Simulation summary

[HISS] Fe₄Cs₂SbP₃ (Amm2) (remark: doubtful: it includes the strain energy of another functional's geometry): energy of mixing from CsFe2P2 and CsFe2Sb2 in the I4/mmm structure = 233.3 meV/atom
[PBEsol] Mg5S4Te (I4/m): calculated band gap = 2.07 eV
[PBEsol] Al₆Ru (Cmcm), germanium on the ruthenium site (GeRu), 1 in 4: density of states within about 0.4 eV of the Fermi level = 0.377 states/eV per atom
[r2SCAN] Pt₄SSe₅Te₂ (P1), neutral platinum monovacancy (VPt) (site 1 of 4), 24-atom cell: density of states within about 0.4 eV of the Fermi level = 0.278 states/eV per atom